First-principles data

(01-15)-oriented Fe₃Co₂ surface (#166) / r²SCAN / surface energy γ 2.64 J m⁻²
ScWOs (Imma) / r²SCAN+rVV10 / equilibrium crystal shape (ECS) elongation 1.04 / equilibrium morphology flatness 1.01 / Wulff area ratio A_{hkl}/A_total for the dominant form 24 % / Wulff-shape surface energy Σγ_hkl A_hkl/ΣA_hkl 2.979 J m⁻² / formation energy of a 5 nm nanoparticle 0.153 eV per atom / sphericity of the Wulff shape 0.97
Co₈N (#225) / r²SCAN / equilibrium crystal shape (ECS) elongation 1 / equilibrium morphology flatness 1 / Wulff-shape surface energy Σγ_hkl A_hkl/ΣA_hkl 2.099 J m⁻² / formation energy of a 5 nm nanoparticle 0.252 eV per atom / sphericity of the Wulff shape 0.96
MgSiAsP (#24), N interstitial defect (Nᵢ) / r²SCAN, against HSE06's band edges / EC − ED 1.44 eV / acceptor ionisation energy (EA − EV) 1.41 eV / ionisation energy of the defect's deepest level with respect to the closer band edge 0.48 eV
Sr₂AlO₃Br (#129) / HSE06 / calculated band gap 5.17 eV
MgTiN₂ (#166) / r²SCAN / shear modulus 170 GPa / Young's modulus E 405 GPa
delafossite LaCuO₂ / r²SCAN / E_form -2.51 eV per atom
TeS₄O₁₄ (#14) / HSE06 / calculated direct band gap 5.19 eV
(011)-oriented ordered MgGe₀.₅Si₀.₅N₂ surface (#7) / r²SCAN (remark: may be polar) / surface energy γ 2.16 J m⁻²
(105)-oriented HfCo₂B₂ surface (#139), NSP calculation / r²SCAN / surface energy γ 3.07 J m⁻²
(001)-oriented SmFe₂Al surface (#51) / r²SCAN (remark: on (001), next to Al and Sm) / activation barrier Ea for dissociative adsorption of N₂(g) calculated with the r2SCAN functional 0.26 eV
MoAg8Ge7Si8P24 (Cm) / r²SCAN / volumetric mass density 4.19 g cm⁻³ / formation energy ΔEcp relative to the most competing phases 65 meV/atom / cohesive energy per atom 3.71 eV per atom / DOS at the Fermi level 0.10 per eV per atom
(112)-oriented La₃Au₇Ge₄ surface (#12) / r²SCAN / vacuum work function 3.86 eV
Ti2Ge3Si (C2221), (130) surface / r²SCAN / vacuum work function 4.21 eV
cuspidine-type La₄Ga₂O₉ / r²SCAN+U, at the ground state's structure / estimated depth of the Ce³⁺ 5d level below the conduction band edge -0.02 eV
Na₂MgGeO₄ (#7) / HSE06 / calculated band gap 5.14 eV
distrontium cuprate (#71), element: Sr / harmonic phonons (r²SCAN+U, with PBEsol+U's Born charges) / r2SCAN+U rms vibrational amplitude of Sr per Cartesian direction at 0 K 0.0378 angstrom / r2SCAN+U rms vibrational amplitude of Sr per Cartesian direction at 298 K 0.074 angstrom
Li₃PdCu₃ (#107) / r²SCAN / volume 13.0 Å³ per atom
Ho5GaS4 (I4/m) / r²SCAN (remark: 4f moments left out) / total magnetic moment per atom 0.00 Bohr magnetons per atom
Heusler Pd₂MnSn / r²SCAN / volumetric mass density 9.81 g cm⁻³ / formation energy ΔEcp relative to the most competing phases -4 meV/atom / cohesive energy per atom 4.19 eV per atom / DOS at the Fermi level 0.38 per eV per atom
HgCd₅O₆ (#12) / r²SCAN / E_form -1.08 eV per atom
Li₂C₂O₂N₈·4H₂O (#2) / DD-r²SCANH / calculated band gap 6.35 eV
(40-1)-oriented ordered As₂Te₂.₅Se₀.₅ surface (#8) / r²SCAN+rVV10 / surface energy γ 0.28 J m⁻²
Ag₃Zn₄F₁₂ (#204) / HSE06 / calculated band gap 0.00 eV